Simulation summary

[r2SCAN+rVV10] monoclinic In2HfI6 (space group P21/c): volume per atom = 39 Å³/atom
[r2SCAN+rVV10] Rb2HgCd2Te4 (space group I222): volume per atom = 36 Å³/atom